Formula & System & Method & Remark & Os-189 anisotropic HFCC b (A∥ = a + 2b) [MHz] \\
\hline
AlN & Os-on-Al substitution (OsAl), charge 0, spin 1/2, about Cs symmetry, nucleus: Os with 4 N at 2.00 to 2.14 Å, part of the defect and with the most spin & HSE06 & transition-metal guests' couplings missed their lab check; the orbital term is left out, and may be large; the isotropic part lacks core polarization; in a test radical the isotropic part was over 25% off the all-electron value & 82.7 \\